cubic dititanium carbide, lanthanum substituting for titanium, sublattice concentration 1/32 / optB88-vdW (remark: doubtful: it includes the strain energy of another functional's geometry) / ΔE_sub: 2.7 eV
Mg7InSn2 (I4/mmm) / MS0 / density of states N(E) averaged over approximately E_F ± 0.4 eV: 0.256 states/eV per atom
Ca2Pt2Sn (Immm) / PET-MAD-S 1.6 (machine-learned potential) / formation energy from the elements: -1.0 eV/atom
Ta5Sb4 (I4/m) / HSE (remark: doubtful: it includes the strain energy of another functional's geometry) / formation energy from the elements: -0.3 eV/atom
Ti5SiCN3 (Imm2) / BEEF-vdW / formation energy from the elements: -1.0 eV/atom
W2S2SeTe (Cm), free-standing 2D crystal, 2L / N12-SX / calculated bandgap: 1.2 eV
barium metasilicate (BaSiO3) (R-3m) / rigid-ion Morse (force field) / elastic modulus C44: 49.84 GPa / Voigt-Reuss-Hill Poisson ratio ν_VRH: 0.300 / longitudinal sound velocity v_l (polycrystalline): 6.277 km s⁻¹ / v_t (polycrystal): 3.352 km s⁻¹ / Debye characteristic temperature from elastic data: 482.7 K
In3Ga5Se4S4 (Pm) / PBEsol+D3 / effective mass of electrons: 0.15 m₀
BaSr2Zn (C2/m), magnesium substituting for zinc, sublattice concentration 1/8 / HSE / ΔE_sub: 0.3 eV
BaAgSbSe3 (P21/m), (001) surface plane, d_slab = 9.0 Å / optPBE-vdW / calculated lowest direct band-gap energy E_dir: 1.399 eV
Al2BAs3 (Imm2) / r²SCAN / calculated lowest direct band-gap energy E_dir: 1.419 eV
scandium thiophosphate (ScPS4), neutral sulfur vacancy (site 4 of 4) in a sheet, supercell of 36 atoms / r²SCAN+D3(BJ)-ATM (remark: doubtful) / CBM depth below vacuum: 4.5 eV
Sr2CaV2O7 (Amm2) / r²SCAN / Ca–neighbour distance averaged over the 9 closest atoms: 2.640 Å
Zr2AgAl2 (P4/mbm) / rev-vdW-DF2 (remark: doubtful: it includes the strain energy of another functional's geometry) / formation energy from the elements: -0.4 eV/atom
FeNiZn2 (P4mm), neutral Fe-on-Zn antisite (next to 4 Ni and 8 Zn), 32-atom cell / BEEF-vdW (remark: doubtful) / net spin magnetisation per cell: 23.74 μB
Cs2ZnSnSe4 (I-42m) / HSE / formation energy from the elements: -0.9 eV/atom
Ca5ZnIn4 (P4/mmm), (110) surface plane, d_slab = 8.0 Å / r²SCAN (remark: doubtful: the cells may differ in a second way, such as a distortion that only some of them made, so their differences needn't come from the stated change) / density of states N(E) averaged over approximately E_F ± 0.2 eV: 0.661 states/eV per atom
LaFeAl4 (Pmma), lead substituting for aluminum (next to 6 Al, 2 Fe and 4 La), sublattice concentration 1/16 / GGA-PBEsol / density of states N(E) averaged over approximately E_F ± 0.4 eV: 0.527 states/eV per atom
SnSi3 (P3m1), neutral native silicon interstitial, supercell of 48 atoms / HISS / density of states N(E) averaged over approximately E_F ± 0.4 eV: 0.045 states/eV per atom
SnSi9 (I-4), gallium substituting for tin, sublattice concentration 1/4 / SCAN+rVV10 (remark: doubtful) / ΔE_sub: 0.2 eV
In3Bi3Se7S (R3m) / PET-OMAD-S (machine-learned potential) / bulk elastic modulus: 49 GPa
Pt3Ag (P-6m2), copper substituting for silver, sublattice concentration 1/9 / PET-OMAD-S (machine-learned potential) / ΔE_sub: -0.2 eV
Cu4O3 (I41/amd), Cr substituting for Cu (2-fold site), 1 in 16 / r²SCAN+rVV10 / ΔE_sub: -0.2 eV
NaCuF3 (Pnma), (001) surface, 8.1 Å film / HSE (remark: doubtful: the cells may differ in a second way, such as a distortion that only some of them made, so their differences needn't come from the stated change) / surface energy: 0.3 J m⁻²